| formula | case | theory | remark | result |
|---|---|---|---|---|
| missing nitrogen atom with 2 added hydrogen atoms near the Al0.25Ga0.75N(0001)/Al2O3 interface | Ga-face Al0.25Ga0.75N(0001)/Al2O3, interface no. 1, 1.5 Å on the Al0.25Ga0.75N side | HISS | one site in one model; one charge is only metastable; the same calculation in HSE06 missed its lab check | (-1/-2) charge transition level above the VBM of Al0.25Ga0.75N 5.22 eV; (-2/-3) charge transition level above the VBM of Al0.25Ga0.75N 5.17 eV |
| N replacing O near the interface of SiO2 on the polar Al0.25Ga0.75N surfaces | within amorphous SiO2, 1.1 Å from interface 1 (Al0.25Ga0.75N (0001), metal face, against SiO2), site bound to 1 Al + 1 Si | TASK | one site in one model; the same calculation in HSE06 missed its lab check | (+2/+1) charge transition level above the VBM of Al0.25Ga0.75N 0.18 eV; (+1/0) charge transition level above the VBM of Al0.25Ga0.75N 0.57 eV; (0/-1) charge transition level above the VBM of Al0.25Ga0.75N 2.27 eV |
| an N dangling bond (backed by two Si and one Ga) with added H near the interface of Si3N4 on the polar faces of Al0.25Ga0.75N | 1.4 Å into the amorphous Si3N4 from interface 1, the metal face, (0001), of Al0.25Ga0.75N against Si3N4 | HSE06 | one site in one model; a metastable level; the glass itself may hold the carrier; a lower structure may be missing; the defect moves or rebonds away from this site; the carrier is trapped on other atoms nearby; this method missed its lab check | (+1/0) charge transition level above the VBM of Al0.25Ga0.75N 0.88 eV |